At the r2SCAN level, a Zn atom (bonded to 4 O; 2.87 Å from the defect) at an O vacancy holding two H (charge +2; as one H on metal and a hydroxyl; the missing O was bonded to 4 In; nearest metals In at 2.2 Å, In at 2.2 Å, In at 2.5 Å, Zn at 3.0 Å and In at 3.1 Å) in amorphous In-Ga-Zn-O (In:Ga:Zn = 2:1:3) (remark: not checked against measurements; a learned potential made the glass; includes a lasting rearrangement of the glass; without the cell's charged background, about 0.2 eV higher per unit of positive charge; with the core hole its sign may differ) shows a Zn 1s XPS binding energy shift (initial-state approximation) referenced to the mean of all Zn sites in the defect-free film of 0.06 eV and a Zn 1s binding energy shift in the initial-state approximation, relative to the same atom without the defect of 0.05 eV.
At the r2SCAN level, a Zn atom (bonded to 4 O; 2.75 Å from the defect) at an O vacancy (charge +2; the missing O was bonded to 2 In and 2 Zn; nearest metals In at 2.1 Å, Zn at 2.4 Å, In at 2.5 Å, Zn at 2.7 Å and Zn at 2.9 Å) in amorphous In-Ga-Zn oxide (In:Ga:Zn = 5:1:3) (remark: not checked against measurements; a learned potential made the glass; includes a lasting rearrangement of the glass; without the cell's charged background, about 0.2 eV higher per unit of positive charge; with the core hole its sign may differ) shows a Zn 1s XPS binding energy shift (initial-state approximation) referenced to the mean of all Zn sites in the defect-free film of 0.11 eV and a Zn 1s binding energy shift in the initial-state approximation, relative to the same atom without the defect of 0.07 eV.
According to r2SCAN, a Zn atom (bonded to 4 O; 3.49 Å from the defect) at an O vacancy holding one H (charge -1; as H on metal; the missing O was bonded to 1 In, 1 Ga and 2 Zn; nearest metals Ga at 1.8 Å, Zn at 1.8 Å, In at 2.4 Å, Zn at 2.4 Å and Ga at 2.6 Å) in amorphous In-Ga-Zn-O (In:Ga:Zn = 3:2:1) (remark: not checked against measurements; a learned potential made the glass; it may ionize in a larger cell; metals trap two of the electrons, and in HSE06 such forms are almost never as stable as charge +1; without the cell's charged background, about 0.2 eV higher per unit of positive charge; with the core hole its sign may differ) has a Zn 1s XPS binding energy shift (initial-state approximation) referenced to the mean of all Zn sites in the defect-free film of 0.29 eV and a Zn 1s binding energy shift in the initial-state approximation, relative to the same atom without the defect of 0.08 eV.
According to r2SCAN, a Zn atom (bonded to 3 O; to 4 O without the defect; 2.50 Å from the defect) at interstitial H (charge -1; as a hydroxyl; nearest metals Zn at 2.2 Å, Zn at 2.3 Å, Zn at 2.3 Å, Zn at 2.4 Å and Zn at 2.5 Å) in amorphous Ga-Zn mixed oxide with a molar Ga-to-Zn ratio of 1:5 (remark: not checked against measurements; a learned potential made the glass; it may ionize in a larger cell; metals trap two of the electrons, and in HSE06 such forms are almost never as stable as charge +1; without the cell's charged background, about 0.2 eV higher per unit of positive charge; with the core hole its sign may differ) has a Zn 1s XPS binding energy shift (initial-state approximation) referenced to the mean of all Zn sites in the defect-free film of 0.11 eV and a Zn 1s binding energy shift in the initial-state approximation, relative to the same atom without the defect of -0.09 eV.
According to r2SCAN, a Zn atom (with a share of the trapped electrons; neighbours O at 2.01, 2.02 and 2.03 Å; nearest metal Zn at 2.56 Å; 1.86 Å from the defect) at an O vacancy with one H 3.7 Å away (charge -1; as H on metal; the missing O was bonded to 1 In and 2 Zn; the metals nearest to the vacant site are In at 1.7 Å, Zn at 1.8 Å, Zn at 1.9 Å, Zn at 2.5 Å and Zn at 3.2 Å) in InGaZnO4 (amorphous, low density, 5.24 g/cm³) (remark: not checked against measurements; a learned potential made the glass; metals trap two of the electrons, and in HSE06 such forms are almost never as stable as charge +1; without the cell's charged background, about 0.2 eV higher per unit of positive charge; with the core hole its sign may differ) has a Zn 1s XPS binding energy shift (initial-state approximation) referenced to the mean of all Zn sites in the defect-free film of 0.80 eV and a Zn 1s binding energy shift in the initial-state approximation, relative to the same atom without the defect of 0.86 eV.
At the r2SCAN level, a Zn atom (bonded to 4 O; 3.55 Å from the defect) at an O vacancy (charge 0; the missing O was bonded to 2 In, 1 Ga and 1 Zn; nearest metals Zn at 1.7 Å, Ga at 2.0 Å, In at 2.4 Å, In at 2.6 Å and Ga at 3.2 Å) in amorphous In-Ga-Zn-O (In:Ga:Zn = 4:1:1) (remark: not checked against measurements; a learned potential made the glass; with the core hole its sign may differ) shows a Zn 1s XPS binding energy shift (initial-state approximation) referenced to the mean of all Zn sites in the defect-free film of -0.29 eV and a Zn 1s binding energy shift in the initial-state approximation, relative to the same atom without the defect of 0.02 eV.
According to r2SCAN, a Zn atom (bonded to 4 O; 3.31 Å from the defect) at an O vacancy (charge 0; the missing O was bonded to 1 Ga and 3 Zn; nearest metals Ga at 1.4 Å, Zn at 1.6 Å, Zn at 2.2 Å, Zn at 2.3 Å and Zn at 3.2 Å) in amorphous Ga-Zn oxide (Ga:Zn = 1:2) (remark: not checked against measurements; a learned potential made the glass; with the core hole its sign may differ) has a Zn 1s XPS binding energy shift (initial-state approximation) referenced to the mean of all Zn sites in the defect-free film of 0.11 eV and a Zn 1s binding energy shift in the initial-state approximation, relative to the same atom without the defect of 0.05 eV.
According to r2SCAN, a Zn atom (bonded to 4 O and 1 H; to 4 O without the defect; 1.72 Å from the defect) at an O vacancy with one H 2.4 Å away (charge -1; as H on metal; the missing O was bonded to 3 Ga; the metals nearest to the vacant site are Ga at 1.5 Å, Ga at 1.7 Å, Ga at 2.1 Å, Ga at 3.1 Å and Zn at 3.4 Å) in amorphous Ga-Zn mixed oxide with a molar Ga-to-Zn ratio of 5:1 (remark: not checked against measurements; a learned potential made the glass; metals trap two of the electrons; without the cell's charged background, about 0.2 eV higher per unit of positive charge; with the core hole its sign may differ) has a Zn 1s XPS binding energy shift (initial-state approximation) referenced to the mean of all Zn sites in the defect-free film of 0.29 eV and a Zn 1s binding energy shift in the initial-state approximation, relative to the same atom without the defect of -0.11 eV.
At the r2SCAN level, a Zn atom (bonded to 4 O; 2.13 Å from the defect) at an O vacancy (charge +2; the missing O was bonded to 1 Ga and 3 Zn; nearest metals Zn at 2.0 Å, Zn at 2.1 Å, Zn at 2.1 Å, Ga at 2.5 Å and Zn at 3.2 Å) in amorphous In-Ga-Zn-O (In:Ga:Zn = 1:3:6) (remark: not checked against measurements; a learned potential made the glass; without the cell's charged background, about 0.2 eV higher per unit of positive charge; with the core hole its sign may differ) shows a Zn 1s XPS binding energy shift (initial-state approximation) referenced to the mean of all Zn sites in the defect-free film of 0.50 eV and a Zn 1s binding energy shift in the initial-state approximation, relative to the same atom without the defect of 0.11 eV.
According to r2SCAN, a Zn atom (with a share of the trapped electrons; neighbours O at 1.91 and 1.96 Å; nearest metal Ga at 2.32 Å; 1.83 Å from the defect) at an O vacancy holding one H (charge -1; as H on metal; the missing O was bonded to 2 Ga and 1 Zn; nearest metals Ga at 1.4 Å, Zn at 1.8 Å, Ga at 2.2 Å, Ga at 3.1 Å and Ga at 3.2 Å) in amorphous Ga-Zn mixed oxide with a molar Ga-to-Zn ratio of 2:1 (remark: not checked against measurements; a learned potential made the glass; metals trap two of the electrons; without the cell's charged background, about 0.2 eV higher per unit of positive charge; with the core hole its sign may differ) has a Zn 1s XPS binding energy shift (initial-state approximation) referenced to the mean of all Zn sites in the defect-free film of 1.00 eV and a Zn 1s binding energy shift in the initial-state approximation, relative to the same atom without the defect of 0.70 eV.
According to r2SCAN, a Zn atom (bonded to 5 O; 3.46 Å from the defect) at interstitial H (charge -1; as H on metal; nearest metals Ga at 1.6 Å, Zn at 2.3 Å, Zn at 2.4 Å, Ga at 2.7 Å and Zn at 3.1 Å) in amorphous In-Ga-Zn-O (In:Ga:Zn = 1:3:2) (remark: not checked against measurements; a learned potential made the glass; usually not the lowest form at this charge; without the cell's charged background, about 0.2 eV higher per unit of positive charge; with the core hole its sign may differ) has a Zn 1s XPS binding energy shift (initial-state approximation) referenced to the mean of all Zn sites in the defect-free film of 0.20 eV and a Zn 1s binding energy shift in the initial-state approximation, relative to the same atom without the defect of -0.11 eV.
At the r2SCAN level, a Zn atom (bonded to 5 O; 2.90 Å from the defect) at interstitial H (charge -1; as H on metal; nearest metals Zn at 1.8 Å, In at 1.9 Å, Zn at 2.3 Å, Zn at 2.9 Å and In at 3.5 Å) in amorphous In-Zn mixed oxide with a molar In-to-Zn ratio of 2:1 (remark: not checked against measurements; a learned potential made the glass; usually not the lowest form at this charge; without the cell's charged background, about 0.2 eV higher per unit of positive charge; with the core hole its sign may differ) shows a Zn 1s XPS binding energy shift (initial-state approximation) referenced to the mean of all Zn sites in the defect-free film of -0.60 eV and a Zn 1s binding energy shift in the initial-state approximation, relative to the same atom without the defect of -0.31 eV.
According to r2SCAN, a Zn atom (with a share of the trapped electrons; neighbours O at 1.98, 2.06 and 2.09 Å; nearest metal Zn at 2.60 Å; 1.67 Å from the defect) at an O vacancy (charge 0; the missing O was bonded to 1 In and 3 Zn; nearest metals Zn at 1.7 Å, Zn at 1.7 Å, Zn at 1.7 Å, In at 2.5 Å and In at 3.4 Å) in amorphous In-Zn mixed oxide with a molar In-to-Zn ratio of 1:5 (remark: not checked against measurements; a learned potential made the glass; with the core hole its sign may differ) has a Zn 1s XPS binding energy shift (initial-state approximation) referenced to the mean of all Zn sites in the defect-free film of 0.69 eV and a Zn 1s binding energy shift in the initial-state approximation, relative to the same atom without the defect of 0.97 eV.
At the r2SCAN level, a Zn atom (bonded to 4 O; 3.78 Å from the defect) at an O vacancy (charge 0; the missing O was bonded to 3 In and 2 Zn; nearest metals Zn at 1.6 Å, In at 1.9 Å, In at 2.4 Å, Zn at 2.4 Å and In at 2.7 Å) in amorphous In-Zn mixed oxide with a molar In-to-Zn ratio of 1:2 (remark: not checked against measurements; a learned potential made the glass; includes a lasting rearrangement of the glass; with the core hole its sign may differ) shows a Zn 1s XPS binding energy shift (initial-state approximation) referenced to the mean of all Zn sites in the defect-free film of 0.01 eV and a Zn 1s binding energy shift in the initial-state approximation, relative to the same atom without the defect of -0.02 eV.
At the r2SCAN level, a Zn atom (bonded to 4 O; 3.62 Å from the defect) at interstitial H (charge +1; as a hydroxyl; nearest metals Zn at 2.3 Å, Zn at 2.4 Å, Ga at 2.8 Å, Zn at 3.1 Å and Ga at 3.2 Å) in amorphous In-Ga-Zn-O (In:Ga:Zn = 1:1:2) (remark: not checked against measurements; a learned potential made the glass; without the cell's charged background, about 0.2 eV higher per unit of positive charge; with the core hole its sign may differ) shows a Zn 1s XPS binding energy shift (initial-state approximation) referenced to the mean of all Zn sites in the defect-free film of -0.09 eV and a Zn 1s binding energy shift in the initial-state approximation, relative to the same atom without the defect of 0.08 eV.
According to r2SCAN, a Zn atom (bonded to 3 O; to 4 O without the defect; 3.77 Å from the defect) at an O vacancy with one H 2.7 Å away (charge -1; as H on metal; the missing O was bonded to 1 In, 1 Ga and 1 Zn; the metals nearest to the vacant site are Zn at 1.8 Å, In at 1.8 Å, In at 2.8 Å, In at 2.9 Å and Ga at 3.1 Å) in amorphous In-Ga-Zn-O (In:Ga:Zn = 4:2:3) (remark: not checked against measurements; a learned potential made the glass; metals trap two of the electrons, and in HSE06 such forms are almost never as stable as charge +1; without the cell's charged background, about 0.2 eV higher per unit of positive charge; with the core hole its sign may differ) has a Zn 1s XPS binding energy shift (initial-state approximation) referenced to the mean of all Zn sites in the defect-free film of 0.71 eV and a Zn 1s binding energy shift in the initial-state approximation, relative to the same atom without the defect of 0.36 eV.
At the r2SCAN level, a Zn atom (bonded to 4 O; 2.47 Å from the defect) at interstitial H (charge -1; as a hydroxyl; nearest metals Zn at 2.4 Å, Zn at 2.5 Å, Zn at 2.8 Å, Zn at 2.8 Å and Zn at 2.8 Å) in amorphous In-Zn mixed oxide with a molar In-to-Zn ratio of 1:1 (remark: not checked against measurements; a learned potential made the glass; it may ionize in a larger cell; metals trap two of the electrons, and in HSE06 such forms are almost never as stable as charge +1; without the cell's charged background, about 0.2 eV higher per unit of positive charge; with the core hole its sign may differ) shows a Zn 1s XPS binding energy shift (initial-state approximation) referenced to the mean of all Zn sites in the defect-free film of 0.50 eV and a Zn 1s binding energy shift in the initial-state approximation, relative to the same atom without the defect of 0.42 eV.
At the r2SCAN level, a Zn atom (bonded to 4 O; 3.65 Å from the defect) at interstitial H (charge -1; as H on metal; nearest metals In at 1.8 Å, Zn at 2.5 Å, Zn at 2.6 Å, Zn at 2.7 Å and Zn at 3.2 Å) in amorphous In-Zn mixed oxide with a molar In-to-Zn ratio of 1:3 (remark: not checked against measurements; a learned potential made the glass; usually not the lowest form at this charge; without the cell's charged background, about 0.2 eV higher per unit of positive charge; with the core hole its sign may differ) shows a Zn 1s XPS binding energy shift (initial-state approximation) referenced to the mean of all Zn sites in the defect-free film of -0.13 eV and a Zn 1s binding energy shift in the initial-state approximation, relative to the same atom without the defect of 0.02 eV.
According to r2SCAN, a Zn atom (bonded to 4 O; 3.71 Å from the defect) at an O vacancy (charge 0; the missing O was bonded to 2 In and 1 Ga; nearest metals In at 1.7 Å, Ga at 1.8 Å, In at 2.6 Å, Zn at 3.7 Å and Ga at 3.8 Å) in amorphous In-Ga-Zn-O (In:Ga:Zn = 10:1:1) (remark: not checked against measurements; a learned potential made the glass; with the core hole its sign may differ) has a Zn 1s XPS binding energy shift (initial-state approximation) referenced to the mean of all Zn sites in the defect-free film of 0.26 eV and a Zn 1s binding energy shift in the initial-state approximation, relative to the same atom without the defect of -0.08 eV.
According to r2SCAN, a Zn atom (bonded to 4 O; 3.63 Å from the defect) at an O vacancy (charge 0; the missing O was bonded to 1 Ga and 3 Zn; nearest metals Zn at 1.6 Å, Ga at 1.6 Å, Zn at 1.8 Å, Ga at 3.0 Å and Zn at 3.0 Å) in amorphous Ga-Zn mixed oxide with a molar Ga-to-Zn ratio of 1:1 (remark: not checked against measurements; a learned potential made the glass; with the core hole its sign may differ) has a Zn 1s XPS binding energy shift (initial-state approximation) referenced to the mean of all Zn sites in the defect-free film of -0.07 eV and a Zn 1s binding energy shift in the initial-state approximation, relative to the same atom without the defect of -0.02 eV.